Computed values

NbPtGe (space group P6̄m2) was studied in SevenNet-l3i5 (machine-learned potential), where its formation energy equals -0.44 eV per atom.
A substitutional indium impurity at the gold site in Ca₂AuCu₃Ge₄ (space group P4̄m2) (1 in 4) was studied in SG4 (remark: doubtful: it includes the strain energy of another functional's geometry), where its substitution energy equals 0.51 eV.
Within vdW-DF-C09, ordered Ba₁.₅Sr₀.₅MgSi₂O₇ (space group Cm) (remark: doubtful: it includes the strain energy of another functional's geometry) is found to have a formation energy of -3.17 eV per atom.
Within r²SCAN, a substitutional aluminum impurity at the tungsten site in D019 WIr₃ (space group P6₃/mmc) (1 in 6) is found to have a density of states within about 0.4 eV of the Fermi energy of 0.429 states/eV per atom.
A substitutional bismuth impurity at the niobium site (site 2 of 2) in NbSe₂ (space group P6₃/mmc) (1 in 12) was studied in r2SCAN+SOC, where its density of states within about 0.4 eV of the Fermi energy equals 0.552 states/eV per atom.
Within r²SCAN, PbSn₄Te₅ (space group C2/m) is found to have an a of 7.844 Å, a lattice constant b of 4.529 Å and a c of 18.68 Å.
A substitutional antimony impurity at the phosphorus site (4-fold site) in MgP₄ (space group P2₁/c) (1 in 32) was studied in HSE, where its theoretical max. energy gap near EF equals 1.026 eV and its theoretical ε(lowest unoccupied) − ε(highest occupied) equals 1.026 eV.
A neutral rhenium-on-niobium antisite (site 2 of 2) in Nb₂WReSe₈ (space group Pmm2) (24-atom cell) was studied in PBEsol+DMFT, where its highest long-lived on-site d-electron moment in the paramagnetic (PM) phase equals 0.187 Bohr magnetons and its max. instantaneous d moment equals 1.701 Bohr magnetons.
Within HSEsol, a substitutional bismuth impurity at the tellurium site (site 2 of 3) in ordered Cd₀.₅Zn₀.₅Se₀.₂₅Te₀.₇₅ (space group P3m1) (1 in 12) is found to have a theoretical ε(lowest unoccupied) − ε(highest occupied) of 0.000 eV.
Within SOGGA, Nb2CN (space group Imm2) is found to have an average volume per atom of 10.9 A^3/atom.
the MnCoZn₂ (100) surface (space group I4/mmm) (3.6 Å film) was studied in PBEsol+SOC, where its work function φ equals 4.18 eV.
V substituting for Al (11-fold site) in Pt2Al3 (space group P-3m1) (1 in 27) was studied in PBEsol+SOC, where its density of states within about 0.4 eV of the Fermi energy equals 0.247 states/eV per atom, its net spin magnetisation per cell equals 1.518 Bohr magnetons, its maximum site-projected spin moment equals 1.399 Bohr magnetons and its largest absolute orbital contribution to an atom's magnetic moment equals 0.034 Bohr magnetons.